Relaxed structures from a DFT study of TiI4 adsorbed on Al-terminated Al3Ti(110) precovered with 7.1 CH3 per nm²

They can include metastable forms and reference structures, such as a clean host or a free molecule. Learned potentials proposed many of the starting structures, and made any amorphous part.

A slab (Al66C10H30I4Ti19), relaxed in rev-vdW-DF2 with the first 48 atoms held:
129
Lattice="10.842 0 0 -2.7105 12.9145 0 0 0 30" pbc="T T F"
Al 1.355 2.152 6
Al 4.066 2.152 6
Al 6.776 2.152 6
Al 9.487 2.152 6
Al -1.355 6.457 6
Al 1.355 6.457 6
Al 4.066 6.457 6
Al 6.776 6.457 6
Al -1.355 10.762 6
Al 1.355 10.762 6
Al 4.066 10.762 6
Al 6.776 10.762 6
Al 0 0 7.355
Ti 2.711 0 7.355
Al 5.421 0 7.355
Ti 8.132 0 7.355
Ti 0 4.305 7.355
Al 2.71 4.305 7.355
Ti 5.421 4.305 7.355
Al 8.132 4.305 7.355
Al 0 8.61 7.355
Ti 2.711 8.61 7.355
Al 5.421 8.61 7.355
Ti 8.131 8.61 7.355
Al 1.355 2.152 8.71
Al 4.066 2.152 8.71
Al 6.776 2.152 8.71
Al 9.487 2.152 8.71
Al -1.355 6.457 8.71
Al 1.355 6.457 8.71
Al 4.066 6.457 8.71
Al 6.776 6.457 8.71
Al -1.355 10.762 8.71
Al 1.355 10.762 8.71
Al 4.066 10.762 8.71
Al 6.776 10.762 8.71
Ti 0 0 10.066
Al 2.711 0 10.066
Ti 5.421 0 10.066
Al 8.132 0 10.066
Al 0 4.305 10.066
Ti 2.71 4.305 10.066
Al 5.421 4.305 10.066
Ti 8.132 4.305 10.066
Ti 0 8.61 10.066
Al 2.711 8.61 10.066
Ti 5.421 8.61 10.066
Al 8.131 8.61 10.066
Al 9.506 2.157 11.325
Al -1.349 6.456 11.278
Al 4.061 10.767 11.28
Al 6.769 2.144 11.442
Al 6.805 6.436 11.435
Al 4.061 6.476 11.416
Al -1.338 10.748 11.432
Al 1.333 2.123 11.451
Al 4.024 2.192 11.465
Al 1.334 6.461 11.452
Al 6.767 10.731 11.452
Al 1.374 10.8 11.462
Ti 5.442 4.368 12.727
Ti 2.732 8.621 12.715
Ti 8.145 8.554 12.697
Ti 5.413 12.894 12.713
Ti -0.02 4.297 12.77
Ti 2.684 0.013 12.866
Al 8.122 4.257 12.912
Al 5.454 8.52 12.943
Al 0.037 8.657 12.897
Al 8.101 12.755 12.915
Al 5.407 0.105 13.004
Al 2.711 4.38 12.952
Al -1.354 6.489 13.831
Al 4.077 10.751 13.836
Al 9.491 2.054 13.896
Al 1.351 2.128 14.098
Al 4.167 2.364 14.206
Al 4.083 6.482 14.243
Al -1.384 10.588 14.212
Al 6.861 2.148 14.287
Al 6.844 6.354 14.309
Al 1.317 6.54 14.26
Al 1.423 10.743 14.253
Al 6.724 10.698 14.272
H -0.211 4.274 15.136
H -0.138 12.779 15.189
C -0.152 3.177 15.328
C 1.883 0.703 15.448
H 0.953 0.244 15.819
H 9.782 2.94 15.927
H 0.659 3.034 16.068
C 3.988 3.03 16.104
H 4.753 3.811 16.245
C 0.936 6.567 16.243
C 4.157 7.077 16.176
C -1.261 10.068 16.164
C 1.874 11.018 16.204
H 2.383 1.216 16.283
C 7.06 1.971 16.289
H 3.008 3.503 16.282
C 7.296 6.08 16.258
H -0.339 9.498 16.347
C 6.355 10.715 16.253
H 2.774 11.65 16.306
H 8.218 5.479 16.356
H 5.118 7.559 16.4
H 3.363 7.813 16.367
H 8.731 9.412 16.401
H 7.996 1.449 16.547
H -0.108 6.323 16.499
H 5.389 11.188 16.496
H 6.234 1.367 16.696
H 1.153 7.564 16.658
H 6.342 9.688 16.653
H 2.08 10.057 16.702
H 1.056 11.518 16.744
H 7.052 2.948 16.798
H 6.494 5.545 16.788
H 1.582 5.839 16.758
H 7.47 7.04 16.771
H 7.14 11.276 16.782
H 4.147 2.258 16.872
H 4.026 6.23 16.869
H -1.281 10.928 16.852
I 10.21 0.792 18.758
I 3.467 0.313 19.42
I 1.783 4.128 19.376
Ti 1.401 1.689 20.044
I 0.972 1.527 22.55

A slab (Al66C10H30I4Ti19), relaxed in rev-vdW-DF2 with the first 48 atoms held:
129
Lattice="10.842 0 0 -2.7105 12.9145 0 0 0 30" pbc="T T F"
Al 1.355 2.152 6
Al 4.066 2.152 6
Al 6.776 2.152 6
Al 9.487 2.152 6
Al -1.355 6.457 6
Al 1.355 6.457 6
Al 4.066 6.457 6
Al 6.776 6.457 6
Al -1.355 10.762 6
Al 1.355 10.762 6
Al 4.066 10.762 6
Al 6.776 10.762 6
Al 0 0 7.355
Ti 2.711 0 7.355
Al 5.421 0 7.355
Ti 8.132 0 7.355
Ti 0 4.305 7.355
Al 2.71 4.305 7.355
Ti 5.421 4.305 7.355
Al 8.132 4.305 7.355
Al 0 8.61 7.355
Ti 2.711 8.61 7.355
Al 5.421 8.61 7.355
Ti 8.131 8.61 7.355
Al 1.355 2.152 8.71
Al 4.066 2.152 8.71
Al 6.776 2.152 8.71
Al 9.487 2.152 8.71
Al -1.355 6.457 8.71
Al 1.355 6.457 8.71
Al 4.066 6.457 8.71
Al 6.776 6.457 8.71
Al -1.355 10.762 8.71
Al 1.355 10.762 8.71
Al 4.066 10.762 8.71
Al 6.776 10.762 8.71
Ti 0 0 10.066
Al 2.711 0 10.066
Ti 5.421 0 10.066
Al 8.132 0 10.066
Al 0 4.305 10.066
Ti 2.71 4.305 10.066
Al 5.421 4.305 10.066
Ti 8.132 4.305 10.066
Ti 0 8.61 10.066
Al 2.711 8.61 10.066
Ti 5.421 8.61 10.066
Al 8.131 8.61 10.066
Al 9.477 2.158 11.282
Al 1.365 10.756 11.283
Al 1.345 2.131 11.448
Al 4.077 2.14 11.435
Al 1.363 6.446 11.425
Al 4.073 6.422 11.374
Al 9.471 6.437 11.423
Al -1.322 10.744 11.437
Al 6.786 10.796 11.418
Al 6.785 2.185 11.468
Al 6.744 6.496 11.464
Al 4.062 10.773 11.45
Ti 8.155 0.021 12.721
Ti -0.025 4.295 12.708
Ti 2.724 8.593 12.712
Ti 8.165 8.668 12.735
Ti 0.022 12.863 12.716
Ti 5.391 4.329 12.846
Al 5.466 0.03 12.928
Al 2.661 4.219 12.897
Al 0.015 8.528 12.944
Al 5.44 8.715 12.929
Al -2.671 12.848 12.943
Al 8.095 4.373 12.956
Al 9.484 2.144 13.843
Al 1.378 10.75 13.844
Al 4.075 6.519 13.992
Al 4.049 2.028 14.172
Al 1.297 2.176 14.245
Al -1.312 6.397 14.213
Al 1.396 6.483 14.239
Al 6.854 6.68 14.201
Al 6.797 10.801 14.23
Al 6.836 2.167 14.289
Al -1.285 10.669 14.296
Al 4.025 10.754 14.273
H 5.204 4.26 15.123
C 4.496 5.094 15.387
H 3.566 4.618 15.727
C 4.103 1.398 16.095
C 9.39 5.825 16.149
C 6.617 7.375 16.086
C 6.867 11.485 16.136
C 0.964 2.269 16.223
H 4.974 5.595 16.241
C 1.645 6.716 16.232
H 5.639 7.87 16.209
H 3.236 0.749 16.286
H 5.011 0.803 16.266
C 7.214 2.369 16.262
H 8.466 5.254 16.317
H 7.399 8.133 16.251
C -0.87 10.421 16.255
C 3.707 10.616 16.26
H 7.793 12.055 16.301
H 6.02 12.161 16.319
H 8.177 2.881 16.424
H -0.602 5.168 16.384
H 0.061 9.842 16.379
H 0.004 2.759 16.452
H 2.607 7.197 16.472
H 2.763 10.097 16.485
H 0.843 7.363 16.62
H 0.946 1.264 16.673
H 7.279 1.382 16.748
H 1.757 2.85 16.721
H 4.521 10.054 16.744
H 3.665 11.617 16.719
H 4.085 2.226 16.82
H 6.433 2.954 16.773
H 1.597 5.755 16.768
H 9.406 6.679 16.843
H -1.676 9.875 16.77
H -0.73 11.391 16.761
H 6.726 6.604 16.863
H 6.828 10.665 16.869
I 3.561 4.325 19.21
I -0.56 3.75 19.624
I 2.045 0.463 19.712
Ti 1.743 2.919 20.347
I 1.969 3.165 22.872

A slab (Al66C10H30I4Ti19), relaxed in rev-vdW-DF2 with the first 48 atoms held:
129
Lattice="10.842 0 0 -2.7105 12.9145 0 0 0 30" pbc="T T F"
Al 1.355 2.152 6
Al 4.066 2.152 6
Al 6.776 2.152 6
Al 9.487 2.152 6
Al -1.355 6.457 6
Al 1.355 6.457 6
Al 4.066 6.457 6
Al 6.776 6.457 6
Al -1.355 10.762 6
Al 1.355 10.762 6
Al 4.066 10.762 6
Al 6.776 10.762 6
Al 0 0 7.355
Ti 2.711 0 7.355
Al 5.421 0 7.355
Ti 8.132 0 7.355
Ti 0 4.305 7.355
Al 2.71 4.305 7.355
Ti 5.421 4.305 7.355
Al 8.132 4.305 7.355
Al 0 8.61 7.355
Ti 2.711 8.61 7.355
Al 5.421 8.61 7.355
Ti 8.131 8.61 7.355
Al 1.355 2.152 8.71
Al 4.066 2.152 8.71
Al 6.776 2.152 8.71
Al 9.487 2.152 8.71
Al -1.355 6.457 8.71
Al 1.355 6.457 8.71
Al 4.066 6.457 8.71
Al 6.776 6.457 8.71
Al -1.355 10.762 8.71
Al 1.355 10.762 8.71
Al 4.066 10.762 8.71
Al 6.776 10.762 8.71
Ti 0 0 10.066
Al 2.711 0 10.066
Ti 5.421 0 10.066
Al 8.132 0 10.066
Al 0 4.305 10.066
Ti 2.71 4.305 10.066
Al 5.421 4.305 10.066
Ti 8.132 4.305 10.066
Ti 0 8.61 10.066
Al 2.711 8.61 10.066
Ti 5.421 8.61 10.066
Al 8.131 8.61 10.066
Al 6.776 10.787 11.304
Al 1.381 2.149 11.382
Al 9.504 2.14 11.381
Al 4.065 2.16 11.398
Al 9.479 6.449 11.373
Al 1.343 6.488 11.431
Al 4.057 6.455 11.422
Al 6.777 6.474 11.412
Al -1.36 10.772 11.421
Al 1.361 10.771 11.43
Al 6.76 2.105 11.507
Al 4.084 10.745 11.456
Ti 2.718 0.024 12.776
Al 0.067 0.064 12.809
Ti 5.455 4.264 12.813
Al 2.751 4.382 12.799
Ti 8.101 8.54 12.809
Ti 2.664 8.568 12.795
Al 5.347 8.601 12.791
Ti 5.502 12.874 12.78
Ti 0.015 4.31 12.873
Al -0.052 8.703 12.858
Al 2.763 12.853 12.908
Al 8.144 4.213 13.019
Al 6.775 10.667 13.812
Al 4.096 2.106 13.998
Al 1.351 2.275 14.002
Al -1.262 6.47 14.046
Al 9.543 2.13 14.103
Al 1.4 6.309 14.102
Al 6.863 6.312 14.101
Al 4.18 6.422 14.174
Al -1.381 10.715 14.213
Al 1.329 10.869 14.199
Al 4.042 10.598 14.256
Al 6.884 1.857 14.361
H 2.739 8.642 14.873
H 2.562 0.003 15.024
H 5.297 4.367 15.016
H 7.873 8.735 15.016
H 5.787 12.822 15.078
C 2.567 1.099 15.25
C 1.927 7.922 15.186
C 4.579 3.555 15.286
C 7.125 7.941 15.275
C 6.502 11.986 15.264
H 6.181 8.432 15.52
H 1.053 8.51 15.469
H 7.472 12.44 15.477
H 3.648 4.042 15.603
H 1.671 1.231 15.902
Ti -0.462 4.411 15.878
H 3.39 1.278 15.965
H 2.349 7.496 16.106
C 6.411 1.183 16.21
H 5.042 3.091 16.168
C 4.448 6.586 16.172
H 7.547 7.499 16.193
C 4.268 10.245 16.239
C -1.697 10.682 16.213
C 1.386 11.16 16.206
H 6.142 11.492 16.172
H 5.377 0.814 16.268
H 7.06 0.325 16.434
H 5.389 6.123 16.5
H 4.469 7.637 16.485
H 5.221 9.746 16.467
H 8.156 10.285 16.482
H 0.519 11.734 16.548
H 2.282 11.727 16.477
H 3.463 9.601 16.613
I 7.699 4.516 16.653
H 3.645 6.08 16.726
H -0.944 10.036 16.684
H -1.61 11.683 16.664
I -0.732 7.039 16.838
H 1.4 10.219 16.774
H 4.235 11.169 16.833
I 10.001 1.811 16.863
H 6.559 1.924 17.007
I 1.701 4.304 17.466

A slab (Al66C10H30I4Ti19), relaxed in rev-vdW-DF2 with the first 48 atoms held:
129
Lattice="10.842 0 0 -2.7105 12.9145 0 0 0 30" pbc="T T F"
Al 1.355 2.152 6
Al 4.066 2.152 6
Al 6.776 2.152 6
Al 9.487 2.152 6
Al -1.355 6.457 6
Al 1.355 6.457 6
Al 4.066 6.457 6
Al 6.776 6.457 6
Al -1.355 10.762 6
Al 1.355 10.762 6
Al 4.066 10.762 6
Al 6.776 10.762 6
Al 0 0 7.355
Ti 2.711 0 7.355
Al 5.421 0 7.355
Ti 8.132 0 7.355
Ti 0 4.305 7.355
Al 2.71 4.305 7.355
Ti 5.421 4.305 7.355
Al 8.132 4.305 7.355
Al 0 8.61 7.355
Ti 2.711 8.61 7.355
Al 5.421 8.61 7.355
Ti 8.131 8.61 7.355
Al 1.355 2.152 8.71
Al 4.066 2.152 8.71
Al 6.776 2.152 8.71
Al 9.487 2.152 8.71
Al -1.355 6.457 8.71
Al 1.355 6.457 8.71
Al 4.066 6.457 8.71
Al 6.776 6.457 8.71
Al -1.355 10.762 8.71
Al 1.355 10.762 8.71
Al 4.066 10.762 8.71
Al 6.776 10.762 8.71
Ti 0 0 10.066
Al 2.711 0 10.066
Ti 5.421 0 10.066
Al 8.132 0 10.066
Al 0 4.305 10.066
Ti 2.71 4.305 10.066
Al 5.421 4.305 10.066
Ti 8.132 4.305 10.066
Ti 0 8.61 10.066
Al 2.711 8.61 10.066
Ti 5.421 8.61 10.066
Al 8.131 8.61 10.066
Al 9.472 2.16 11.28
Al 4.053 10.772 11.346
Al 4.068 2.147 11.425
Al 1.371 6.449 11.427
Al 4.076 6.418 11.376
Al 9.481 6.444 11.424
Al -1.319 10.746 11.432
Al 1.392 10.757 11.353
Al 6.776 10.786 11.433
Al 1.333 2.127 11.456
Al 6.78 2.189 11.457
Al 6.753 6.489 11.463
Ti 8.14 0.022 12.715
Ti -0.022 4.296 12.711
Ti 2.754 8.574 12.712
Ti 8.174 8.676 12.746
Ti 0.016 12.866 12.724
Ti 5.393 4.325 12.838
Al 5.444 0.076 12.858
Al 2.662 4.216 12.9
Al 8.099 4.38 12.948
Al 5.459 8.676 12.931
Al 0.038 8.581 12.974
Al -2.684 12.816 12.986
Al 9.481 2.144 13.836
Al 4.086 6.498 13.997
Al 1.414 10.817 13.979
Al 4.061 10.828 13.961
Al 4.045 2.028 14.174
Al -1.302 6.416 14.201
Al 1.404 6.488 14.235
Al 6.867 6.688 14.211
Al 1.288 2.189 14.273
Al 6.831 2.188 14.272
Al -1.284 10.709 14.319
Al 6.752 10.78 14.302
H 5.209 4.268 15.155
C 4.492 5.093 15.413
H 3.559 4.612 15.739
C 2.734 10.456 15.671
H 2.638 9.395 15.947
C 4.122 1.429 16.107
C 9.402 5.768 16.117
C 6.658 7.328 16.114
C 7.234 2.336 16.245
C 1.64 6.637 16.236
H 5.697 7.853 16.241
H 3.664 10.824 16.158
H 1.969 11.035 16.229
H 3.263 0.775 16.314
H 5.04 0.849 16.277
C 0.962 2.195 16.262
H -0.607 5.078 16.317
H 8.464 5.219 16.275
H 4.953 5.603 16.271
H 7.464 8.056 16.305
C -1 10.412 16.296
C 6.552 11.202 16.271
H 8.209 2.826 16.407
H 5.693 11.871 16.447
H -0.016 2.635 16.51
H 2.623 7.047 16.515
H -0.113 9.779 16.466
H 0.869 7.312 16.64
H 7.447 11.73 16.634
H 0.983 1.168 16.663
H 7.286 1.339 16.711
H 1.527 5.663 16.738
H -1.858 9.892 16.75
H 4.105 2.265 16.824
H 1.733 2.781 16.786
H 6.473 2.928 16.778
H 9.451 6.597 16.84
H -0.847 11.36 16.838
H 6.733 6.536 16.873
H 6.418 10.295 16.881
I 4.203 8.654 19.037
I 1.878 12.118 19.277
I 0.082 8.376 19.648
Ti 2.176 9.738 20.178
I 2.551 9.81 22.698

A slab (Al66C10H30I4Ti19, net moment 0.4 μB), relaxed in rev-vdW-DF2 with the first 48 atoms held:
129
Lattice="10.842 0 0 -2.7105 12.9145 0 0 0 30" pbc="T T F"
Al 1.355 2.152 6
Al 4.066 2.152 6
Al 6.776 2.152 6
Al 9.487 2.152 6
Al -1.355 6.457 6
Al 1.355 6.457 6
Al 4.066 6.457 6
Al 6.776 6.457 6
Al -1.355 10.762 6
Al 1.355 10.762 6
Al 4.066 10.762 6
Al 6.776 10.762 6
Al 0 0 7.355
Ti 2.711 0 7.355
Al 5.421 0 7.355
Ti 8.132 0 7.355
Ti 0 4.305 7.355
Al 2.71 4.305 7.355
Ti 5.421 4.305 7.355
Al 8.132 4.305 7.355
Al 0 8.61 7.355
Ti 2.711 8.61 7.355
Al 5.421 8.61 7.355
Ti 8.131 8.61 7.355
Al 1.355 2.152 8.71
Al 4.066 2.152 8.71
Al 6.776 2.152 8.71
Al 9.487 2.152 8.71
Al -1.355 6.457 8.71
Al 1.355 6.457 8.71
Al 4.066 6.457 8.71
Al 6.776 6.457 8.71
Al -1.355 10.762 8.71
Al 1.355 10.762 8.71
Al 4.066 10.762 8.71
Al 6.776 10.762 8.71
Ti 0 0 10.066
Al 2.711 0 10.066
Ti 5.421 0 10.066
Al 8.132 0 10.066
Al 0 4.305 10.066
Ti 2.71 4.305 10.066
Al 5.421 4.305 10.066
Ti 8.132 4.305 10.066
Ti 0 8.61 10.066
Al 2.711 8.61 10.066
Ti 5.421 8.61 10.066
Al 8.131 8.61 10.066
Al 9.503 2.142 11.397
Al 1.389 2.158 11.366
Al 4.075 2.164 11.383
Al -1.352 6.466 11.395
Al 1.351 6.485 11.423
Al 4.047 6.464 11.398
Al 6.748 6.474 11.358
Al 4.079 10.747 11.421
Al 6.793 10.75 11.377
Al -1.351 10.77 11.435
Al 1.362 10.769 11.423
Al 6.763 2.1 11.492
Al 5.342 8.592 12.723
Ti 2.78 0.039 12.752
Al 0.118 0.099 12.796
Ti 5.413 4.227 12.811
Al 2.719 4.366 12.785
Ti 2.655 8.599 12.763
Ti 8.088 8.61 12.829
Ti 5.535 12.805 12.845
Ti -0.013 4.325 12.853
Al 2.806 12.837 12.911
Al -0.048 8.683 12.953
Al 8.09 4.193 13.094
Al 4.122 2.14 13.98
Al 1.387 2.307 13.983
Al 6.726 6.395 13.982
Al 6.791 10.607 13.983
Al 9.593 2.188 14.107
Al 1.324 6.296 14.058
Al 4.077 6.515 14.056
Al 9.443 6.479 14.078
Al 4.042 10.555 14.224
Al 1.378 10.821 14.213
Al -1.281 10.939 14.216
Al 6.92 1.885 14.306
H 2.536 8.682 14.848
H 2.714 0.09 15.022
H 8.411 0.075 14.958
H 5.529 4.343 14.983
H 8.283 8.461 15
C 2.506 7.585 15.147
C 2.714 1.187 15.237
C 4.754 3.585 15.243
C 7.405 9.115 15.204
C 6.432 12.171 15.154
H 7.378 12.645 15.406
H 6.582 8.49 15.528
H 3.848 4.097 15.59
C 5.358 6.642 15.762
H 1.573 7.557 15.761
H 1.799 1.346 15.856
Ti -0.473 4.496 15.894
H 3.255 7.471 15.941
H 3.509 1.353 15.989
H 5.203 3.078 16.106
H 6.373 6.341 16.118
H 7.747 9.678 16.076
H 6.042 11.691 16.06
C 6.519 1.234 16.188
H 5.175 7.63 16.203
C 4.401 10.183 16.198
C 1.531 11.081 16.218
C -1.544 11.209 16.222
H 5.497 0.832 16.266
H 4.744 5.897 16.299
H 5.378 9.736 16.415
H 7.195 0.411 16.457
H 2.481 11.548 16.484
H 3.631 9.504 16.588
H 8.268 11.283 16.585
H 0.745 11.732 16.605
H -1.055 12.132 16.553
I -0.729 7.309 16.686
H 1.457 10.12 16.753
H -1.061 10.374 16.755
H 4.331 11.099 16.802
I 10.258 1.861 16.874
H 6.651 2.016 16.949
I 7.937 4.535 17.184
I 1.845 4.651 17.292

A slab (Al66C10H30I4Ti19), relaxed in rev-vdW-DF2 with the first 48 atoms held:
129
Lattice="10.842 0 0 -2.7105 12.9145 0 0 0 30" pbc="T T F"
Al 1.355 2.152 6
Al 4.066 2.152 6
Al 6.776 2.152 6
Al 9.487 2.152 6
Al -1.355 6.457 6
Al 1.355 6.457 6
Al 4.066 6.457 6
Al 6.776 6.457 6
Al -1.355 10.762 6
Al 1.355 10.762 6
Al 4.066 10.762 6
Al 6.776 10.762 6
Al 0 0 7.355
Ti 2.71 0 7.355
Al 5.421 0 7.355
Ti 8.132 0 7.355
Ti 0 4.305 7.355
Al 2.71 4.305 7.355
Ti 5.421 4.305 7.355
Al 8.132 4.305 7.355
Al 0 8.61 7.355
Ti 2.71 8.61 7.355
Al 5.421 8.61 7.355
Ti 8.132 8.61 7.355
Al 1.355 2.152 8.71
Al 4.066 2.152 8.71
Al 6.776 2.152 8.71
Al 9.487 2.152 8.71
Al -1.355 6.457 8.71
Al 1.355 6.457 8.71
Al 4.066 6.457 8.71
Al 6.776 6.457 8.71
Al -1.355 10.762 8.71
Al 1.355 10.762 8.71
Al 4.066 10.762 8.71
Al 6.776 10.762 8.71
Ti 0 0 10.066
Al 2.71 0 10.066
Ti 5.421 0 10.066
Al 8.132 0 10.066
Al 0 4.305 10.066
Ti 2.71 4.305 10.066
Al 5.421 4.305 10.066
Ti 8.132 4.305 10.066
Ti 0 8.61 10.066
Al 2.71 8.61 10.066
Ti 5.421 8.61 10.066
Al 8.132 8.61 10.066
Al 9.477 2.158 11.282
Al 1.365 10.757 11.283
Al 1.346 2.131 11.449
Al 4.077 2.14 11.434
Al 1.363 6.446 11.424
Al 4.073 6.421 11.377
Al 9.472 6.437 11.424
Al -1.323 10.743 11.438
Al 6.785 10.796 11.417
Al 6.785 2.185 11.464
Al 6.746 6.496 11.461
Al 4.061 10.774 11.45
Ti 8.155 0.021 12.72
Ti -0.023 4.293 12.709
Ti 2.723 8.594 12.713
Ti 8.164 8.667 12.736
Ti 0.022 12.864 12.716
Ti 5.392 4.327 12.843
Al 5.465 0.032 12.929
Al 2.662 4.218 12.902
Al 0.013 8.527 12.945
Al 5.438 8.712 12.93
Al -2.671 12.846 12.942
Al 8.098 4.372 12.952
Al 9.486 2.144 13.843
Al 1.376 10.75 13.844
Al 4.075 6.514 13.998
Al 4.049 2.033 14.174
Al -1.31 6.385 14.219
Al 1.395 6.484 14.234
Al 6.853 6.67 14.193
Al 6.795 10.795 14.224
Al 1.296 2.17 14.252
Al 6.834 2.171 14.277
Al -1.286 10.669 14.297
Al 4.023 10.755 14.274
H 5.195 4.276 15.153
C 4.485 5.106 15.415
H 3.553 4.629 15.747
C 4.113 1.433 16.105
C 6.631 7.382 16.073
C 6.863 11.479 16.128
C 0.964 2.232 16.233
C 7.224 2.365 16.246
C 9.397 5.812 16.155
C 1.648 6.743 16.224
H 5.656 7.883 16.196
H 7.418 8.138 16.229
H 3.248 0.784 16.305
H 5.022 0.841 16.285
H 8.473 5.24 16.322
H 4.955 5.613 16.269
C -0.878 10.415 16.257
C 3.703 10.649 16.264
H 7.793 12.04 16.301
H 6.021 12.164 16.304
H 8.202 2.846 16.413
H -0.594 5.156 16.391
H 0.056 9.841 16.381
H 0.001 2.711 16.476
H 2.598 7.25 16.454
H 2.74 10.169 16.498
H 0.831 7.372 16.61
H 0.955 1.218 16.663
H 7.26 1.374 16.727
H 1.754 2.808 16.739
H 3.699 11.657 16.711
H 4.093 2.27 16.82
H 6.461 2.97 16.762
H 1.625 5.785 16.765
H -1.683 9.86 16.765
H 4.496 10.063 16.753
H -0.748 11.381 16.77
H 6.74 6.616 16.855
H 9.41 6.666 16.85
H 6.81 10.661 16.864
I 9.364 0.983 19.391
I 2.631 0.336 19.635
I 1.115 4.248 19.713
Ti 0.704 1.822 20.413
I 0.534 1.707 22.953
